Calculated properties

Within r2SCAN with HSE06's shift, a-Se27Si17Te56 (remark: a learned potential made the glass; this method failed a lab check: Tauc gap, between like materials) is found to have a calculated Tauc gap of 0.885 eV.
Within r2SCAN with HSE06's shift, a-B–C–H (78 at.% B, 13 at.% C and 9 at.% H, 2.095 g/cm3) (remark: a learned potential made the glass; this method failed a lab check: refractive index) is found to have an optical constant n at 633 nm of 3.288.